{"compound": "KScS2", "space_group": "P-3m1", "method": "PET-OMAD-S+D3(BJ) (machine-learned potential)", "formation energy [eV atom⁻¹]": -1.93}
{"compound": "VMo", "space_group": "Imma", "method": "r²SCAN", "formation energy [eV atom⁻¹]": -0.13}
{"compound": "Ag3Zn", "space_group": "Pmmm, no. 47", "method": "SevenNet-0 (machine-learned potential)", "formation energy [eV atom⁻¹]": -0.03}
{"compound": "SrGeTe2", "space_group": "R-3m, no. 166", "method": "LDA", "formation energy [eV atom⁻¹]": -0.84}
{"compound": "VTiZr2N4", "space_group": "I4/mmm, no. 139", "method": "SevenNet-0 (machine-learned potential)", "remark": "not the ground state", "formation energy [eV atom⁻¹]": -1.46}
{"compound": "KO8", "space_group": "I4mm, no. 107", "method": "mBEEF", "formation energy [eV atom⁻¹]": -0.24}
{"compound": "Ruddlesden–Popper Cd2Cs3Cl7", "method": "BLYP", "remark": "doubtful: it includes the strain energy of another functional's geometry", "formation energy [eV atom⁻¹]": -1.60}
{"compound": "Nb4VGe", "space_group": "Amm2", "method": "OFR2", "remark": "doubtful: it includes the strain energy of another functional's geometry", "formation energy [eV atom⁻¹]": -0.15}
{"compound": "ordered K0.5Na2.5H2F", "space_group": "Cm, no. 8", "method": "r²SCAN", "formation energy [eV atom⁻¹]": -1.14}
{"compound": "Rb2ThPbSeS3", "space_group": "Pm", "method": "SevenNet-0 (machine-learned potential)", "formation energy [eV atom⁻¹]": -1.38}
{"compound": "CuKS", "space_group": "Pnma, no. 62", "method": "HSE", "formation energy [eV atom⁻¹]": -0.89}
{"compound": "Pd2Nb3Zr5", "space_group": "Amm2, no. 38", "method": "WC", "remark": "doubtful: it includes the strain energy of another functional's geometry", "formation energy [eV atom⁻¹]": -0.13}
{"compound": "Al2Ga3InP6", "space_group": "C222, no. 21", "method": "r²SCAN", "formation energy [eV atom⁻¹]": -0.56}
{"compound": "Hf3VAl2C2", "space_group": "P3m1", "method": "optB88-vdW", "remark": "doubtful: it includes the strain energy of another functional's geometry", "formation energy [eV atom⁻¹]": -0.66}
{"compound": "HfLi2Ca2Se5", "space_group": "C2/m, no. 12", "method": "GGA-PBEsol", "formation energy [eV atom⁻¹]": -1.55}
{"compound": "K2H2Se", "space_group": "C2/c", "method": "SCAN+rVV10", "formation energy [eV atom⁻¹]": -0.78}